WC gives Ga2Al2PSb2As (C2) a ΔH_mix relative to Ga2Al2PAs3 (Fmm2) and Ga2Al2PSb3 (Fmm2) of 3.814 meV per atom.
WC predicts that Ga2Al2PSbAs2 (Fmm2) has a ΔH_mix relative to Ga2Al2PAs3 (Fmm2) and Ga2Al2PSb3 (Fmm2) of 7.830 meV per atom.